Calculated properties

At the BLYP level, AlB2-type zirconium boride shows a density of states within about 0.4 eV of the Fermi level of 0.106 states/eV per atom.
At the WC level, marcasite-type ruthenium dinitride shows a density of states within about 0.4 eV of the Fermi level of 0.516 states/eV per atom.
According to PBEsol, a neutral H_i center in monoclinic AuSc4Se3 [P2/c] (simulation box of 32 atoms) has a density of states within about 0.4 eV of the Fermi level of 0.530 states/eV per atom.
According to HLE17, Ni10AlGaAs2 [I4/mmm] has a density of states within about 0.4 eV of the Fermi level of 0.335 states/eV per atom.
According to HSE06+D3(BJ), Al substituting for V in 1T-VS2 [P-3m1] (1 in 9) has a density of states within about 0.4 eV of the Fermi level of 0.201 states/eV per atom, a spin polarisation near the Fermi level of 79.19 %, a net spin moment of the cell of 7.05 μB and a largest spin moment on one atom of 1.340 μB.
At the r2SCAN level, cubic GaInPt [F-43m] (remark: doubtful) shows a density of states within about 0.4 eV of the Fermi level of 0.332 states/eV per atom.
At the r2SCAN level, a neutral Vac_Sb center (site 2 of 3) in rhombohedral Al4In3P4Sb3 [R3m] (simulation box of 42 atoms) shows a density of states within about 0.4 eV of the Fermi level of 0.098 states/eV per atom.
At the HSEsol level, Fe substituting for Rh in RhPdZnAl [P4mm] (1 in 8) shows a density of states within about 0.4 eV of the Fermi level of 0.182 states/eV per atom.
At the PBEsol level, a neutral Vac_Ge center in hexagonal ZnCaGe [P6_3/mmc] (simulation box of 24 atoms) shows a density of states within about 0.4 eV of the Fermi level of 0.346 states/eV per atom.
According to HSE12s, tetragonal CoRuSr2Si2 [P-4m2] has a density of states within about 0.4 eV of the Fermi level of 0.437 states/eV per atom.
At the r2SCAN level, a neutral Vac_O center (next to 1 Fe and 1 Ru) in trigonal Fe2RuBa3O9 [P-3m1] (simulation box of 30 atoms) shows a density of states within about 0.4 eV of the Fermi level of 0.201 states/eV per atom, a spin polarisation near the Fermi level of -3.06 %, a net spin moment of the cell of 25.08 μB and a largest spin moment on one atom of 3.909 μB.
According to PBEsol, a neutral Co interstitial in Sc3CoAl5 [Amm2] (36-atom cell) has a density of states within about 0.4 eV of the Fermi level of 0.549 states/eV per atom.
According to r2SCAN, a neutral Vac_Si center (next to 5 Si, 4 Ti and 1 W) in orthorhombic WTi3Si8 [C222] (simulation box of 24 atoms) has a density of states within about 0.4 eV of the Fermi level of 0.354 states/eV per atom.
According to r2SCAN, a neutral O_i center in tetragonal PtRh3 [I4/mmm] (simulation box of 32 atoms) has a density of states within about 0.4 eV of the Fermi level of 1.372 states/eV per atom.
According to HISS, cubic Zn4Pd13La6 [Im-3m] has a density of states within about 0.4 eV of the Fermi level of 0.314 states/eV per atom.
At the r2SCAN level, ZrMnRh2 [Fm-3m] shows a density of states within about 0.4 eV of the Fermi level of 0.373 states/eV per atom, a spin polarisation near the Fermi level of 4.91 % and a largest spin moment on one atom of 4.201 μB.